DFT results

1. hexagonal SiC (4H, P6₃mc) with 1.3×10²¹ Mg atoms/cm³ occupying 2.78% of the C positions, periodic array of neutral dopants, site beside 4 Si (quasi-cubic), at the undoped r2SCAN lattice, second-lowest competing form, site symmetry 3m: r²SCAN (remark: not checked against measurements) ΔE vs. the preferred site-symmetry-1 configuration 0.61 eV, mean nearest-neighbour distance of magnesium 2.343 Å, minimum nearest-neighbour distance of Mg 2.282 Å, maximum Mg–ligand bond length 2.363 Å, deviation of the magnesium position from the ideal site 0.75 Å, magnetic moment per dopant atom 0.76 μB